Simulation summary

| Formula | Space group | Theory | Remark | Average altermagnetic splitting ⟨ΔE⟩ from HSE06 [eV] |
|---|---|---|---|---|
| Y2Mo2O7 | I41/a | a test of r²SCAN+U's magnetic order (no splitting calculated) | - | 0.000 |
| Ag2MnTe2 | No. 9 | a study of an altermagnet's splitting in HSE06 (with r²SCAN's k-mesh correction) | from a coarse k-mesh | 0.041 |
| CuMnInTe3 | No. 9 | a test of r²SCAN's magnetic order (no splitting calculated) | - | 0.000 |
| Sm2MnCrO6 | No. 14 | a test of r²SCAN's magnetic order (no splitting calculated) | - | 0.000 |